| crystal | system | method | result |
|---|---|---|---|
| reactant adduct in the vapor-phase protolysis step WO(CH3O)3Cl + CH3OH → WO(CH3O)4 + HCl | singlet | ωB97X-D3(BJ) | length of the W–Cl bond that is cleaved in the reaction 2.42 angstrom; Mayer bond order for the tungsten–chlorine bond that undergoes cleavage in the reaction 0.86; length of the H–O bond that is cleaved in the reaction 0.97 angstrom; Mayer bond order for the hydrogen–oxygen bond that undergoes cleavage in the reaction 0.93; d(W–O) for the bond formed by the reaction 2.41 angstrom; W–O Mayer BO (bond made in the reaction) 0.24 |
| reactant adduct in the vapor-phase protolysis step WOCl3F + HF → WOCl2F2 + HCl | singlet | ωB97X-D3(BJ) | length of the W–Cl bond that is cleaved in the reaction 2.33 angstrom; Mayer bond order for the tungsten–chlorine bond that undergoes cleavage in the reaction 0.98; length of the H–F bond that is cleaved in the reaction 0.94 angstrom; Mayer bond order for the hydrogen–fluorine bond that undergoes cleavage in the reaction 0.91; d(W–F) for the bond formed by the reaction 2.55 angstrom; W–F Mayer BO (bond made in the reaction) 0.17 |
| the product complex of the gas-phase ligand exchange WH(O)Cl3 + AlH3 → WH2(O)Cl2 + AlH2Cl | singlet | ωB97X-V | length of the W–Cl bond that is cleaved in the reaction 2.60 angstrom; Mayer bond order for the tungsten–chlorine bond that undergoes cleavage in the reaction 0.48; length of the Al–H bond that is cleaved in the reaction 3.53 angstrom; Mayer bond order for the aluminum–hydrogen bond that undergoes cleavage in the reaction 0.00; d(W–H) for the bond formed by the reaction 1.67 angstrom; W–H Mayer BO (bond made in the reaction) 0.91 |
| metathesis reaction WOF4 + Al(CH3)2Cl → WOClF3 + Al(CH3)2F in the gas phase | - | ωB97X-D3(BJ) | new W–Cl bond length in the first product 2.27 angstrom; MBO(W–Cl) for the new bond in the first product 1.13; Hirshfeld partial charge on the W atom of the first product 0.92 e; length of the newly formed Al–F bond in the second product 1.67 angstrom; Mayer bond order (MBO) of the newly formed Al–F bond in the second product 1.06; Al Hirshfeld charge (product 2) 0.65 e |
| metathesis reaction WO2Cl2 + Al(C2H5)3 → WO2(C2H5)Cl + Al(C2H5)2Cl in the gas phase | - | ωB97X-D3(BJ) | R_W–Cl (reacting bond in reactant 1) 2.25 angstrom; Mayer bond order in reactant 1 of the W–Cl bond involved in the reaction 1.09; net charge on the W atom in reactant 1 by Hirshfeld partitioning 0.78 e; bond distance d(Al–C) (reactant 2, reacting bond) 1.96 angstrom; Mayer bond order in reactant 2 of the Al–C bond involved in the reaction 1.03; Hirshfeld partial charge on the Al atom of the second reactant 0.57 e |
| gas-phase ligand-exchange TS for WH(O)2Cl + AlH3 → WH2(O)2 + AlH2Cl | singlet path, step 2 of 2 | ωB97X-D3(BJ) | length of the W–Cl bond that is cleaved in the reaction 2.37 angstrom; Mayer bond order for the tungsten–chlorine bond that undergoes cleavage in the reaction 1.00; length of the Al–H bond that is cleaved in the reaction 4.37 angstrom; Mayer bond order for the aluminum–hydrogen bond that undergoes cleavage in the reaction 0.00; d(W–H) for the bond formed by the reaction 1.69 angstrom; W–H Mayer BO (bond made in the reaction) 0.96 |
| WCl5 + CH3CH2OH → W(CH3CH2O)Cl4 + HCl TS (protolysis, gas phase) | doublet path | ωB97X-D3(BJ) | W-Cl distance (breaking bond) 2.62 angstrom; Mayer bond order of the breaking W–Cl bond 0.48; H-O distance (breaking bond) 1.35 angstrom; Mayer bond order of the breaking H–O bond 0.27; W···O separation in the nascent bond 1.96 angstrom; Mayer bond order (MBO) of the W–O bond being formed 0.84 |